inward diffusion of P at the Si-terminated TaSi2(10-12) surface, 1.0 P atoms/nm², from its most stable site on the surface to that up to 2.15 Å deep; BEEF-vdW + harmonic transition-state theory on rescaled rev-vdW-DF2 geometries and vibrations (remark: not checked against measurements; rough, as the saddle is mainly a motion of other atoms); log₁₀ rate constant (s⁻¹) at 200 °C: -34.7; log₁₀ rate constant (s⁻¹) at 300 °C: -26.4; log₁₀ rate constant (s⁻¹) at 400 °C: -20.6
cubic O3Y2 (#206), interstitial K (K_{i}) diffusion, path: the lowest for long-range travel, charge +1; r2SCAN (remark: not checked against measurements); migration energy: 1.59 eV; migration volume (positive if pressure raises the barrier): 5.2 Å³; rate of change of the diffusion barrier with equibiaxial tensile strain in the (001) plane, lowest value over orientations: -119 meV/%; strain derivative of the migration barrier for biaxial strain in the (001) plane (tensile positive), maximum over orientations: -1 meV/%; minimum strain derivative of the migration barrier over orientations, uniaxial stress along [110] (tensile strain positive): -91 meV/%; (∂E_m/∂ε)_max over orientations, uniaxial stress along [110], tension positive: 66 meV/%
C on O's site with added H near the interface of amorphous SiO2 on β-Ga2O3(-201), 3.2 Å into the β-Ga2O3 from interface 1; HSE06 (remark: one site in one model; not checked against measurements); H binding energy at fixed charge state q = +1 (free-atom reference, positive = bound): 3.62 eV; H binding energy at fixed charge state q = 0 (free-atom reference, positive = bound): 3.20 eV
free-standing rutile (P42/mnm) TiO2(110) slab with 6 cation layers, (2×1) slab cell, clean, 1 Ta-for-Ti and 1 N-for-O substitutions per 38 Å² surface unit cell, dopants in the subsurface cation layer (second from the surface); one-shot HSE06 on r²SCAN+rVV10 orbitals and geometries (remark: not checked against measurements; one-shot gaps come out too wide in this compound; the k-mesh can miss a band edge); electron affinity χ on the dopant side: 4.47 eV; electron affinity of the far surface: 4.36 eV; calculated E_g (counting any surface states): 3.68 eV
the reaction CH3CH2I* → CH2CH2I* + H* on Ir(111) precovered with 7.8 CO per nm², 1.03 nm² cell; RPBE//rev-vdW-DF2 (remark: the barrier may be too high, as the path starts above the reactants' lowest state; the layer rearranges into a higher form than its reference, and a lower one may exist); E_a,app (from the gas-phase reactant): 3.01 eV; transition-state destabilisation relative to the clean surface, both energies referenced to the gas (positive = less stable): 2.88 eV
unmodified AlN (10-10) surface, ordered monolayer of the thiol C4H10S (R-SH → RS* + H*, R = butyl, H* on a surface anion); r²SCAN+rVV10 on rev-vdW-DF2 geometries (remark: not checked against measurements; a small difference, which magnifies errors); ΔE per added molecule (2.59 → 3.24 molecules/nm², ΔE < 0 favorable): -3.6 eV; ΔE per added molecule (3.24 → 4.32 molecules/nm², ΔE < 0 favorable): -3.1 eV
cubic BAs (F-43m), Sb on B's site, net spin 0 μB at charge +2 and 1 μB at charge +1; HSE06 (remark: such values missed their lab check); E(q = +2, R_eq of q = +1) − E(q = +2, R_eq of q = +2): 0.08 eV; mean number of phonons emitted (Huang–Rhys factor) on relaxing in charge state +2 from the charge +1 geometry: 2.4; effective mode energy in charge state +2, one-dimensional +2/+1 configuration coordinate: 34 meV; E(q = +1, R_eq of q = +2) − E(q = +1, R_eq of q = +1): 0.08 eV; mean number of phonons emitted (Huang–Rhys factor) on relaxing in charge state +1 from the charge +2 geometry: 2.4; effective mode energy in charge state +1, one-dimensional +2/+1 configuration coordinate: 32 meV
diffusion of the interstitial N in bulk C11b WSi2; PBEsol (remark: not checked against measurements); E_m: 0.86 eV
Ge-site vacancy close to the SiO2/Si0.25Ge0.75(001) interface with relaxed Si0.25Ge0.75, 3.3 Å inside the Si0.25Ge0.75 at interface 2, a site bonded to 3 Ge and 1 Si, Fermi level at Si0.25Ge0.75 VBM, with Ge as reservoir; HSE06 (remark: one site in one model; the defect moves or rebonds away from this site; its rebonding leaves an atom further out short of a bond; not converged with the cell's size; not checked against measurements); E_form(q = -4): 5.74 eV
beta-N4Si3 (#176), Al on the Si site neighboring C on the Si site, total spin moment of 0 μB in the -1 charge state and 1 μB in the -2 charge state; DD-r²SCAN (remark: the pair isn't bound at some charges); mass-weighted lattice relaxation ΔQ between the -1 and -2 charge states: 3.46 amu^½ Å; maximum atomic displacement between charge states -1 and -2: 0.49 Å
clean Cu(111) + 6.1 F/nm², recoil ejection of F from the surface, outermost F atom with 3 F-Cu bonds to the surface, recoil along the outward surface normal, 0.66 nm² cell, 0 K; r²SCAN molecular dynamics (remark: this method missed its lab check on differences between elements' cohesive energies; from the kinematics of one elastic head-on hit from behind, so not a sputtering threshold); minimum He ion energy needed to transfer the threshold recoil energy: 7.26 eV; minimum Ne ion energy needed to transfer the threshold recoil energy: 4.18 eV; minimum Ar ion energy needed to transfer the threshold recoil energy: 4.78 eV; minimum Kr ion energy needed to transfer the threshold recoil energy: 6.93 eV; minimum Xe ion energy needed to transfer the threshold recoil energy: 9.45 eV; threshold electron energy for knock-on ejection: 35.0 keV
Si0.5Ge0.5(100) with Si–OH and Ge–H on every dimer, alternating sides along the dimer row, surface Si atom (bonded to O and 2 Ge, and to C of the adsorbate; 1.3 Å below the adsorbate-free surface's top heavy atom) beside reacted C2H4 (inserted into a surface Ge-Si bond), surface coverage 0.82 nm⁻²; r²SCAN ΔSCF on r²SCAN+rVV10 geometries (remark: one random arrangement of the alloy; other products may be lower); binding energy E_b of the silicon 2p3/2 level with respect to the vacuum level of the surface without adsorbates (calibrated to one measured line): 104.60 eV; Si 2p3/2 core-level shift with respect to the substrate line: 0.97 eV; Si 2p3/2 core-level shift excluding final-state screening, relative to the same line of the substrate: 0.36 eV; ΔBE_final(Si 2p3/2) vs. substrate peak: 0.61 eV
oxidative addition reaction IrH(PF3)3 + CH3CH2I → IrH(C2H5)I(PF3)3 in the gas phase; ωB97X-D3(BJ); Hirshfeld charge of the iridium atom in the product: -0.08 e
interstitial H near the interface of orthorhombic Hf0.5Zr0.5O2(100) on amorphous Al2O3, 0.9 Å into the orthorhombic Hf0.5Zr0.5O2 from interface 2, bonded to 1 O at charge +1, bonded to 1 Al + 1 Hf + 1 Zr at charge -1; HSE06 (remark: one site in one model; shallow levels aren't counted); thermodynamically stable charge state at E_F = E_VBM of orthorhombic Hf0.5Zr0.5O2: 1 e; stable charge state with the Fermi level at the CBM of orthorhombic Hf0.5Zr0.5O2: -1 e
a-InGaZnO4 model prepared by cooling at 270 K/ps, O atom (neighbours Ga at 1.82 Å (which has 4 O), In at 2.11 Å (5 O), In at 2.12 Å (4 O); 2.46 Å from the defect) at an O vacancy with one H 3.0 Å away (charge 0; as H on metal; the missing O was bonded to 1 In, 1 Ga and 1 Zn; the metals nearest to the vacant site are Zn at 1.7 Å, In at 2.1 Å, Ga at 2.5 Å, Zn at 3.2 Å and Zn at 3.5 Å); HSE06 on r²SCAN geometries (remark: a learned potential made the glass; this form is never the stable one in HSE06); integrated s spin density within the atom's PAW sphere: 0.005 electrons; p component of the local spin magnetization in the PAW sphere: 0.053 electrons
monolayer MoS2, with one top S in 16 missing, reaction AlMe3 → AlMe2* + Me* (dissociative adsorption), in-plane supercell area 1.40 nm²; r²SCAN+rVV10 (remark: not checked against measurements; the path was followed in a higher electronic state); energy change on going from the separated reactants to the product: 0.50 eV
*SiCl3N(C(CH3)(NCH3))(CH3) → *Me-amd + *SiCl3 on CoSi2(110) (Co/Si-term.), Me-amd: N,N'-dimethylacetamidinate; rev-vdW-DF2 (remark: the saddle is mainly another motion than the bond's breaking); length of the breaking N-Si bond in the transition state: 1.85 Å; magnitude of the imaginary frequency at the transition state in the rigid-slab approximation: 127 cm-1; net atomic Bader charges summed over the adsorbate in the transition state: -0.94 e; zero-point energy correction to the forward activation energy: -0.05 eV
gas-phase proton-transfer reaction MoO2Cl2 + CH3CH2OH → MoO2(CH3CH2O)Cl + HCl; PBE0-D3(BJ)//ωB97X-D3(BJ) (remark: the same calculation in ωB97M-V missed its lab check on activation energies); activation enthalpy at 298 K relative to the separated reactants on the singlet surface: 17.4 kJ/mol
the reaction Al(N(CH3)2)2(Cp)* → Al(N(CH3)2)2* + (Cp)* on Al-terminated NiAl(100); r²SCAN+rVV10//rev-vdW-DF2 (remark: the same calculation in rev-vdW-DF2 missed its lab check; an adsorbate's ring lies on the surface, and has nearly left its metal); activation energy from the adsorbed reactant: 1.20 eV
Si2Ti (#70), Os on the Si site; optB86b-vdW on r²SCAN geometries (remark: not checked against measurements); Os impurity formation energy, referenced to bulk Os and bulk Si: 1.57 eV
h-BN (#194), Al on the B site, total spin moment of 0 μB in the 0 charge state and 1 μB in the -1 charge state; r2SCAN (remark: one charge is never the lowest (negative U); such values missed their lab check); E(q = 0, R_eq of q = -1) − E(q = 0, R_eq of q = 0): 1.86 eV
the gas-phase protolysis InCl3 + CH3C(O)OH → In(CH3C(O)O)Cl2 + HCl; ωB97X-D3(BJ); In–Cl interatomic distance for the bond that reacts in the first reactant: 2.28 Å; first-reactant Mayer bond order for the In–Cl bond that undergoes reaction: 1.06; Hirshfeld charge of In in the first reactant: 0.67 e; H–O interatomic distance for the bond undergoing reaction in the second reactant: 0.97 Å; Mayer bond index for the H-O bond that reacts in the second reactant: 0.95
a Ga vacancy near the interface of Al2SiO5 on GaN(0001), 1.5 Å into the GaN from interface 2, the N face, (000-1), of GaN against Al2SiO5, at a site bonded to 4 N; HSE06 (remark: one site in one model; shallow levels aren't counted; the defect moves or rebonds away from this site; includes a wider rearrangement of the stack); stable defect charge at E_F − E_V = 0, with E_V that of GaN: 4 e; charge state with the lowest formation energy for E_F at the CBM of GaN: -3 e
4H-CSi (#186), Mg on the Si site neighboring P on the Si site, 4H polytype, charge -1, on the Si site with 4 C at 1.88 to 1.89 Å, atom: P with 4 C at 1.73 to 1.84 Å, part of the defect; HSE06 ΔSCF on r²SCAN geometries (remark: such values missed their lab check, which had only other elements); P 2p binding energy minus that of phosphorus substituting for silicon in charge state +1: -0.97 eV
AlOs (#221), unsupported (110) film with a thickness of 0.21 nm, made, number of atomic layers N = 1; RPBE on rescaled r²SCAN geometries (remark: the relaxation wasn't fully converged); maximum magnetic moment per atomic site: 1.33 Bohr magnetons; lowest signed atom-resolved magnetic moment (positive along the largest moment): -0.02 Bohr magnetons; sum of local magnetic moments per 2-atom cell: 1.31 Bohr magnetons
nickel at the coincidence-lattice interface of rhodium (111) with the tantalum-terminated (0001) face of WC-type TaN, 1 solute per 1.00 nm², 16:13 surface unit cell match, twist angle 13.9°, TaN strain 1.5% and 1.5%; PBEsol (remark: the same calculation in r2SCAN missed its lab check; an idealized interface, with no sites tried inside the TaN; the conductor would break within itself first); change in ideal work of separation per segregant atom, Rice-Wang thermodynamic model, segregant on the TaN fracture surface (negative if embrittling): -0.16 eV
amorphous 3:1:1 indium-gallium-zinc oxide, Zn atom (neighbours O at 1.94, 1.97, 2.05 and 2.49 Å; H at 1.73 Å; nearest metal Ga at 2.87 Å; 1.73 Å from the defect) at an O vacancy holding two H (charge 0; as two H on metals; the missing O was bonded to 2 In and 1 Ga; nearest metals In at 1.8 Å, Ga at 2.0 Å, In at 2.9 Å, Zn at 3.1 Å and In at 3.3 Å); r2SCAN (remark: not checked against measurements; a learned potential made the glass; includes a lasting rearrangement of the glass; with the core hole its sign may differ); Zn 1s binding energy shift in the initial-state approximation, relative to the Zn mean in the pristine film: 0.38 eV; change in the atom's initial-state Zn 1s binding energy on introducing the defect: 0.06 eV
2H-MoTe2 (P63/mmc), Sc on Mo's site; HSE06; shortest Sc–Te separation, defect charge -3: 2.80 Å; off-center displacement of Sc (charge state -3): 0.01 Å
gaseous Hf(NMe2)2(OH), name: bis(dimethylamido)(hydroxo)hafnium; binary-encounter-Bethe (BEB) theory on G0W0 levels//ωB97X-D3(BJ) (remark: not checked against measurements); maximum total electron ionization cross section σ_max: 25.3 Å²; electron impact energy at maximum σ_ion: 72 eV
baddeleyite-type HfO2, Sn on the Hf site neighboring Cu in an interstitial position, ground-state configuration in each charge state; r2SCAN (remark: the supercell may bias an open shell's anisotropy; not checked against measurements); lowest principal value of the defect elastic dipole, q = +2, Fermi energy at the valence-band maximum (expansion positive): 3.2 eV; intermediate principal value of the elastic dipole tensor (positive = expansive) for charge state +2, Fermi level at the VBM: 9.6 eV; maximum eigenvalue of the elastic dipole tensor P_ij for q = +2 and E_F = E_VBM (positive = expansive): 13.4 eV
gas-phase dissociative ionization e⁻ + TiH(iPr)3 → TiH(iPr)2⁺ + iPr + 2 e⁻; PBE0-D3(BJ)//ωB97X-D3(BJ) (remark: not checked against measurements); 0 K thermochemical threshold energy: 7.78 eV
substitutional nitrogen impurity (N_O) in amorphous In-Ga-Zn-O of composition In:Ga:Zn = 1:1:2, originally fourfold-coordinated O site, 1.98 Å to Zn, 2.11 Å to In, 2.13 Å to Zn, 2.21 Å to In; r2SCAN (remark: a learned potential made the glass; not checked against measurements, and a related check on crystals missed; one site in one model); energy of reaction of ½N2 with the oxygen vacancy of charge +2 to give a filled site of charge -1 (Fermi level at the bottom of the conduction band, negative if energetically favourable): 0.25 eV